First-principles data

compound; space group; functional; V/N [Å3/atom]
AuRh₅C₄; P3; r²SCAN; 12.7